compound  space group  functional  result
LiCa2NF2  Immm  r²SCAN  ρ 2.68 g/cm3; ΔE vs. competing phases 46 meV per atom; cohesive energy of the solid 4.57 eV atom⁻¹
rhombohedral Br1 I1 Tl2  R-3m  DD-r²SCANH with spin-orbit coupling  DD-r2SCANH minimum direct gap minus fundamental gap 0.00 eV